Calculated properties

Calculations on CrUSe3 (Pnma) with r²SCAN yield a first-neighbor distance r(Cr–Se) of 2.54 Å and a first-neighbor distance r(U–Se) of 2.87 Å.
With r²SCAN, we obtain for Pd12Sn3As (P4/mmm) an average Bader charge of Pd of -0.23 e, an average Bader charge of Sn of 0.87 e and an average Bader charge of As of 0.16 e.
Calculations on CaBi2O4 (R3m) with r²SCAN yield a m*_DOS (electrons) of 0.67 m0, a N_c at 300 K of 1.4e+19 per cm³, an energy separation to the next conduction band of 0.90 eV, a hole effective mass of 2.5 m0, a hole DOS effective mass of 8.5 m0 and an effective DOS N_v (T = 300 K) of 6.2e+20 per cm³.
Calculations on Lu2GaSbO7 (Imma) with r²SCAN yield a Sb quadrupolar coupling constant C_Q (absolute value) of 186 MHz and a highest zero-field quadrupole resonance frequency of the Sb nuclei of 54.7 MHz.
Calculations on V2Mo6Cr (P-3m1) with r²SCAN yield a mean atomic volume of 14.6 Å³ per atom.
With r²SCAN, we obtain for ScCu5Sn2 (P4/mmm) a volume-specific absorption cross-section σ_abs/V of a small sphere in H₂O (400–700 nm) of 15 μm²/μm³ and a volume-specific absorption cross-section σ_abs/V of a small sphere in H₂O (700–1350 nm) of 4.1 μm²/μm³.
With r²SCAN, we obtain for Bi(CO3)F (P-62m) a Bi 6s orbital occupancy per atom of 1.9, a DOS-weighted average of E − E_VBM over occupied Bi 6s states of -8.43 eV, a Bi 6p orbital occupancy per atom of 1.1, a DOS-weighted average of E − E_VBM over occupied Bi 6p states of -4.82 eV, a C 2p orbital occupancy per atom of 1.4 and a DOS-weighted average of E − E_VBM over occupied C 2p states of -5.98 eV.
With r2SCAN + SOC, we obtain for Ca4SbAsBr2 (P2/m) a SOC-induced valence-band spin splitting of 0.00 meV, a valence-band spin-splitting constant of 0.00 eV Å, a conduction-band spin splitting of 0.00 meV and a spin-splitting coefficient α_CB of 0.00 eV Å.
With r²SCAN, we obtain for LaScHfPt2 (I-4m2) a bulk modulus K of 113 GPa.
With r2SCAN + SOC, we obtain for Rb6HBr3Cl2 (C2/m) a SOC-induced valence-band spin splitting of 0.00 meV, a valence-band spin-splitting constant of 0.00 eV Å, a conduction-band spin splitting of 0.00 meV and a spin-splitting coefficient α_CB of 0.00 eV Å.
With r2SCAN+rVV10 shifted to the HSE06 gap, we obtain for Na3Ce2AcS6 (C2/m) a refractive index at 589 nm normal to the ab plane of 2.04, a refractive index at 589 nm for light polarized along b of 2.15 and a refractive index for 589 nm light polarised parallel to the a-axis of 2.16.
Calculations on AgBiVO5 (C2/c) with r²SCAN yield an electric field gradient V_zz at Ag of 11.3 ×10²¹ V/m², an asymmetry parameter of the electric field gradient at Ag of 0.90, an electric field gradient V_zz at Bi of -34.3 ×10²¹ V/m², an asymmetry parameter of the electric field gradient at Bi of 0.11, a Bi quadrupolar coupling constant C_Q (absolute value) of 350 MHz and a highest zero-field quadrupole resonance frequency of the Bi nuclei of 58.2 MHz.
With r2SCAN+rVV10, we obtain for BaSrAu2Bi2 (P-3m1) an electronic density of states N(E_F) with SO coupling of 0.04 per eV per atom.
With r²SCAN, we obtain for YNi4Sn6 (I-42m) a g(E_F) of 0.46 per eV per atom.
With r2SCAN+U, we obtain for Li2Cu2TeO6 (C2/m) an average atomic basin volume of lithium from Bader analysis of 3.1 Å^3, an average atomic basin volume of copper from Bader analysis of 9.8 Å^3, an average atomic basin volume of tellurium from Bader analysis of 8.5 Å^3 and an average atomic basin volume of oxygen from Bader analysis of 13.8 Å^3.
Calculations on Zr3Sb5 (P-4n2) with r²SCAN yield an electronic density of states N(E_F) with SO coupling of 0.39 per eV per atom.
Calculations on ScNb3Mn8 (Cm) with r²SCAN yield a mean atomic volume of 15.1 Å³ per atom.
Calculations on MgAgSn2 (P4/mmm) with r²SCAN yield a formation energy per atom of 0.03 eV/atom.
Calculations on La3MnInS7 (P6_3) with r²SCAN yield a mean combined spin moment of each Mn atom and the polarization it induces of 4.93 Bohr magnetons.
With r2SCAN+U+rVV10, we obtain for Na3Tl3VBr8 (R-3m) a net magnetization of 0.20 μB per atom.
Calculations on neodymium triformate (R3m) with r²SCAN yield an effective mass of holes in the c direction of 0.78 m0.
Calculations on La5In3 (I4/mcm) with r²SCAN yield a g(E_F) of 0.79 per eV per atom.
With r²SCAN, we obtain for Mg8Pd2Ga (Cm) a real permittivity ε′ at 633 nm of -19 and an imaginary part of the dielectric constant at a wavelength of 633 nm of 22.
Calculations on Y2CH2 (P-3m1) with r²SCAN yield an interband threshold energy E_ib of 0.85 eV, a percentage of solar radiation absorbed by an opaque slab of 69 %, a visible transmittance T_vis at a film thickness of 10 nm of 50 %, a width of the photon-energy range with hyperbolic dispersion of 0.00 eV and a mean interband ε″ (800–2500 nm) of 3.6.
With r²SCAN, we obtain for FeCo2 (Cmmm) a magnetic moment at the Fe site of 2.95 Bohr magnetons.
With r2SCAN+U, we obtain for manganese(II) selenate (Cmcm) a first-order pressure coefficient of the electronic gap of -25.5 meV/GPa, a calculated band-gap deformation potential dE_g/d ln V of 1.45 eV, a calculated dE_g^dir/d ln V of 3.34 eV, a d(log moment)/d(log volume) of 0.06 and a bulk modulus B of 56.7 GPa.
With r2SCAN+rVV10, we obtain for Ba4BiP (P4/mmm) an unscreened Drude plasma frequency ħω_p of 2.23 eV, a lowest bare plasma energy over all polarisations of 2.18 eV, a lowest plasmon excitation energy of 8.88 eV, a percentage of solar radiation absorbed by an opaque slab of 71 %, a visible transmittance T_vis at a film thickness of 10 nm of 58 % and a width of the photon-energy range with hyperbolic dispersion of 0.00 eV.
Calculations on MgV2Ni9 (P4/mmm) with r²SCAN yield a PDOS(E_F) of vanadium 3d orbitals per eV per atom of V of 0.68 and a PDOS(E_F) of nickel 3d orbitals per eV per atom of Ni of 0.13.
Calculations on SrMg9Au2 (I41/amd) with r²SCAN yield a ρ × λ (worst axis) of 35.6 ×10⁻¹⁶ Ω m².
Calculations on PtAg (Pmmn) with r²SCAN yield a mean interband ε″ (800–2500 nm) of 24.
Calculations on La2Pt3Au4 (Fmmm) with r²SCAN yield a free-carrier plasma frequency of 3.04 eV, a Fermi-surface rms average of v_F of 4.17 ×10⁵ m/s, a ρ_0 × λ of 24.0 ×10⁻¹⁶ Ω m², a lowest plasma frequency ω_p of 2.96 eV, a largest principal plasma frequency of 3.12 eV and a best-axis ρλ of 22.7 ×10⁻¹⁶ Ω m².
With r²SCAN, we obtain for Na5Eu4Si4O16F (I-4) a m_h (∥ ab) of 39 m0 and an effective mass of holes in the c direction of 15 m0.